surface step CH3CH2C(O)CHCCCH* + O* → CH2CH2C(O)CHCCCH* + OH* on the (100) face of iridium by r2SCAN+rVV10//rev-vdW-DF2 (remark: the same calculation in rev-vdW-DF2 missed its lab check; a lower path, on which other bonds change too, may exist) -> activation barrier with respect to the separately adsorbed reactants 1.31 eV
surface step CH3CH* + O* → CH2CH* + OH* on the (100) face of rhodium by r2SCAN+rVV10//rev-vdW-DF2 (remark: the same calculation in rev-vdW-DF2 missed its lab check; a lower path, on which other bonds change too, may exist) -> activation barrier with respect to the separately adsorbed reactants 1.25 eV